[r²SCAN] amorphous In-Zn-O with In:Zn = 5:1, In atom (bonded to 6 O; 2.95 Å from the defect) at interstitial H (charge +1; as a hydroxyl; nearest metals In at 2.5 Å, In at 2.6 Å, In at 2.7 Å, In at 2.8 Å and Zn at 2.9 Å) (remark: such values missed their lab check, which had only other elements; a learned potential made the glass): ¹¹⁵In NMR quadrupolar coupling parameter C_Q = 97 MHz, quadrupolar asymmetry parameter ηQ = 0.85
[ωB97M-V/SMD//B3LYP-D4] Si–Si bond cleavage in the silicon cluster model SiH₂(OH)-SiH₃ by HF and H₃O⁺ in aqueous solution, 3 extra explicit H2O, [preassociated etchant] = 1 M, associative mechanism (remark: this method missed its lab check): relative electronic energy of the pre-reactive complex (separated reactants set to zero) = -38.1 kJ mol⁻¹, electronic energy ΔE of transition state 1 (3 hydrogen transfers and Si–F bond formation) referenced to the free reactants = -10.3 kJ mol⁻¹, electronic energy of INT (adduct) relative to infinitely separated reactants = -54.4 kJ mol⁻¹, ΔE(TS2) relative to separated reactants, Si-Si bond cleavage with 3 H transfers = 47.2 kJ mol⁻¹, product complex (PC) electronic energy relative to infinitely separated reactants = -157.6 kJ mol⁻¹
[LDA] polar orthorhombic (Pca21) HfO2 with N on 3.12% of the anion sites and compensating vacancies on 1.56% of the O sites, (111) film at +2% biaxial strain, Hf32O61N2 cell, uniform polarization reversal through the tetragonal structure (remark: the same calculation in r2SCAN+rVV10 missed its lab check; the tetragonal structure is distorted; real films switch at far lower fields): intrinsic coercive field from the maximum slope of the switching path, forward = 14.6 MV/cm, ideal coercive field from the steepest point of the switching energy profile, backward = 12.5 MV/cm
[PBEsol on r2SCAN geometries] NbN (space group P6̄m2), Pt in solid solution, element-rich limits at μi = μi(pure element) or where a vacancy formation energy reaches zero, other compounds neglected (remark: the same calculation in r2SCAN missed its lab check): equilibrium activation energy Q for diffusion via Nb vacancies in the Nb-rich limit, measured from its lowest-energy site = 5.96 eV, equilibrium Ea for N-vacancy-assisted diffusion from the ground-state site, Nb-rich = 6.66 eV, equilibrium Ea for Nb-vacancy-assisted diffusion from the ground-state site, N-rich = 3.30 eV, equilibrium activation energy Q for diffusion via N vacancies in the N-rich limit, measured from its lowest-energy site = 14.64 eV
[transition-state theory with Eckart tunneling on ωB97M-V//ωB97X-D3(BJ)] ligand redistribution Mo(CH₂CHCH₂)₄(g) + SiH₂Cl₂(g) → Mo(CH₂CHCH₂)₃Cl(g) + SiH₂ClCH₂CHCH₂(g) (remark: not checked against measurements; part of the path wasn't followed, so the barrier may be higher): log10 of the per-collision reaction probability at 100 °C in the high-pressure limit = -21.0, log10 of the per-collision reaction probability at 200 °C in the high-pressure limit = -17.7, log10 of the per-collision reaction probability at 300 °C in the high-pressure limit = -15.5, log10 of the per-collision reaction probability at 400 °C in the high-pressure limit = -13.9
[r2SCAN+rVV10] amorphous Si2N2O, reaction Si-O + H2S → Si-SH + H-O of one molecule with one Si-O bond, at one 1.61 Å bond picked as typical, with the attacked Si bonded to 1 O and 3 N, and the leaving O to 2 Si at an angle of 163° to the bond (remark: a learned potential made the glass; other bonds change too): zero-point correction ΔE_ZPE for the intact molecule adjacent to the bond before reaction (vs. isolated molecule and pristine glass) = 0.14 eV, ZPE-corrected minus uncorrected reaction energy (both measured from the free gas and the empty glass) = 0.17 eV
[HSE06] interstitial O near the interface of amorphous HfO2 on amorphous Al2O3, 5.5 Å into the amorphous Al2O3 from interface 1, bonded to 1 Al + 1 O at charge +1, bonded to 3 Al at charge -2 (remark: one site in one model; this method missed its lab check): Fermi contact coupling of 17O at the atom carrying the most spin, charge state -1 = -43.9 MHz
[PBEsol on r2SCAN+rVV10 geometries] a free-standing (010) film of 12 cation layers cut from β (C2/m) Ga2O3, indexed on a 12.2 × 3.0 × 5.8 Å cell, bare (remark: not checked against measurements): surface energy γ (mean of both faces) = 1.36 J/m^2, energy relative to the bulk β (C2/m) phase = 244.7 meV per cation, unsigned vacuum potential jump ΔV_vac between opposite faces = 0.00 eV
[ωB97M-V/C-PCM//B3LYP-D4] HF-induced splitting of SiF₃-NHBH₂ (SiBN model cluster) at its Si–N bond with H₃O⁺ as co-reactant under aqueous conditions, 3 extra explicit H2O, [preassociated etchant] = 1 M, associative mechanism (remark: this method missed its lab check; the change with temperature is unreliable; ωB97M-V's Si-N barriers are far below those from measured etch rates): log10 of the Eyring rate constant per bond (s⁻¹) at 80 °C and 1 M preassociated etchant = 0.1
[LAK on r2SCAN geometries] amorphous In-Zn-O with In:Zn = 2:1, O atom (bonded to 3 In; 2.96 Å from the defect) at an O vacancy holding one H (charge +1; as H on metal; the missing O was bonded to 3 In; nearest metals In at 1.7 Å, In at 2.0 Å, In at 3.3 Å, Zn at 3.5 Å and In at 3.6 Å) (remark: such values missed their lab check; a learned potential made the glass; includes a lasting rearrangement of the glass): C_Q(¹⁷O) = 4.04 MHz
[RPBE//rev-vdW-DF2] SiH₃SiHSiH₃ adsorbed at 4.0 N(CH₃)₂ nm⁻² precoverage on the Si-terminated tetragonal MoSi₂(112) surface, simulation cell of 1.24 nm² in the surface plane (remark: the same calculation in rev-vdW-DF2 missed its lab check on clean surfaces): formation energy (reference species: SiH₄(g), H₂(g)) = 1.82 eV, change in adsorption energy relative to the clean surface (positive = weaker binding) = 2.10 eV
[RPBE//rev-vdW-DF2] reaction MoO2(acac)2(g) + 11 N2H4(g) → Mo(s) + 4 HCN(g) + 6 CO(g) + 18 NH3(g), acac: acetylacetonate (remark: this method missed its lab check, putting depositions too far uphill): E_elec(products) − E_elec(reactants) = -5.29 eV, ΔG_rxn (200 °C, each gas at 1 bar) = -18.39 eV, ΔG_rxn (300 °C, each gas at 1 bar) = -20.83 eV, ΔG_rxn (400 °C, each gas at 1 bar) = -23.26 eV
[r2SCAN+rVV10] hydrogenated amorphous silicon, with 10% H (modelled as H12Si108), one Xe atom, at one cell's lowest site, centred 2.34 Å from the nearest atom of the undisturbed glass, closest contact Xe to H 2.60 Å, at rest (remark: a learned potential made the glass): highest harmonic frequency of the guest (host atoms fixed) = 110 cm⁻¹, 2nd highest harmonic eigenfrequency of the guest with the glass immobilised = 70 cm⁻¹, rigid-host harmonic frequency ω of guest mode 3 (in descending order of frequency) = 40 cm⁻¹
[DD-RSH-CAM] Al4Sb3As (space group P-43m), I on Sb's site, an ordered alloy (remark: spin-orbit coupling matters here, and is left out): (2+/0) defect level above the top of the valence band = 1.19 eV, (2+/0) defect level below the bottom of the conduction band = 0.29 eV
[r2SCAN+rVV10] w-AlN with 6.25% O on the anion sublattice and 2.08% compensating vacancies on the cation sublattice, (0001) film at -3% biaxial strain, Al47N45O3 cell, uniform polarization reversal through the layered hexagonal structure: c-axis spontaneous polarization, half the polarization change on switching = 145.6 μC/cm2, mean anion displacement relative to the cations = 1.272 angstrom, average dynamical charge per anion along the switching path = -2.83 e
[r²SCAN] amorphous Ga-Zn-O with Ga:Zn = 2:1, O atom (bonded to 2 Ga and 1 Zn at 1.83 to 1.91 Å), quenched structure 7, no defects (remark: such values missed their lab check; a learned potential made the glass): C_Q(¹⁷O) = 3.98 MHz, quadrupolar asymmetry parameter ηQ = 0.62